compound; symmetry; case; method; misfit strain for the best simple lattice match to GaAs(001) [%]; lattice mismatch strain on GaAs(001) (best symmetry-preserving match) [%]; misfit strain ε on the GaAs(001) substrate (optimal simple match with symmetry preserved) [%]; smallest commensurate supercell area on GaAs(001) with strain ≤ 2% [Å²]
RbSn2Cl5; I4/mcm; substrate: GaAs(001); r²SCAN+rVV10; 0.1; 0.1; 0.1; 64